DFT results

| compound | symmetry | case | functional | result |
|---|---|---|---|---|
| NbWSe2Te2 | P3m1 | +3% biaxial strain in the (0001) plane | optB88-vdW | density of states N(E) averaged over approximately EF ± 0.2 eV 0.598 states/eV per atom; strain-induced change in total energy 21.25 meV per atom; mean in-plane stress (negative in compression) 4.322 GPa |
| Hf5Nb3 | Pm | under 20 GPa | LDA | density of states N(E) averaged over approximately EF ± 0.2 eV 1.032 states/eV per atom |